DFT results

oxygen vacancy with 2 incorporated fluorine atoms near the interface of amorphous La$_{2}$O$_{3}$ on amorphous HfO$_{2}$, in the amorphous HfO$_{2}$, 0.5 Å away from interface 1 by HISS (remark: one site in one model; shallow levels aren't counted; includes a wider rearrangement of the stack; its depth differs with its charge) -> equilibrium charge state for E$_{F}$ = E$_{VBM}$ of a-La$_{2}$O$_{3}$ 4 e, stable charge state at the CBM of amorphous La$_{2}$O$_{3}$ 0.00 e